Computed values

CeNiAs2 (P4/nmm, #129) by r²SCAN → electronic DOS in a window of about ±0.2 eV centered on the Fermi energy 1.037 states/eV per atom, near-EF spin polarization -54.20 %, largest atomic spin magnetic moment 0.352 μ_B
Au3Cu (Pmmn, #59), +1.6% (001) biaxial strain, out-of-plane dimension fixed by r²SCAN → electronic DOS in a window of about ±0.2 eV centered on the Fermi energy 0.299 states/eV per atom, energy relative to the unstrained structure 7.789 meV atom⁻¹, average in-plane stress (σxx + σyy)/2 (tensile > 0) 4.528 GPa
C4H3Cl2NS (P21/c, #14), 1.5 GPa by PET-OMAD-S+D3(BJ) (machine-learned potential) (remark: without LO-TO splitting) → highest-frequency Γ mode without LO–TO splitting 3146 cm^-1
Li6TaBiO8 (Fmm2) by r²SCAN+SOC → conduction-band effective mass 1.09 mₑ
La2FeCoO6 (R-3, #148) by HSEsol → largest atomic spin magnetic moment 4.118 μ_B, 50th-percentile optical transition energy 8.117 eV
RuRh4Ni5 (P3m1, #156), ε_biax = +2.25% in the (0001) plane by r²SCAN → ε⊥ (normal to the (0001) plane) -1.710 %
Hf3S3Se2Te (Cm, #8) by r²SCAN+D3(BJ) → average Hf-site bond length (6 nearest neighbors) 2.654 Å
CuNiSbS3 (P212121), -0.5% biaxial strain in the (001) plane by GGA-PBEsol → atomic volume 17.7 Å³ per atom
SrMg6Zn4 (P-6m2, #187) by HSE → calculated bandgap energy 0.00 eV
ZnPo (P63mc) by r²SCAN → calculated bandgap energy 0.16 eV
MgAlInGeO6 (R3, #146), cell parameters taken from MgAlInSnO6 by HSE → conduction-band effective mass 0.28 mₑ
Zr2NiS4 (Cm, #8), uniaxially strained by -1.5% along [010] by GGA-PBEsol → energy relative to the unstrained structure 2.083 meV atom⁻¹, tension-positive uniaxial stress -2.285 GPa
Pt6GeSi2 (Cmmm, #65) by AM05 (remark: doubtful: it includes the strain energy of another functional's geometry) → total-energy difference E − E(ordered Fmmm) -5.455 meV atom⁻¹
Sc2GeO4 (Fd-3m, #227), 12 GPa by r²SCAN → atomic volume 12.2 Å³ per atom
Zr2WReS8 (Pmm2) by HSE → calculated bandgap energy 0.00 eV
AlSiTe3 (C2/m, #12), cell parameters taken from InSiTe3 by HSE06+D3(BJ) → calculated lowest direct bandgap 1.817 eV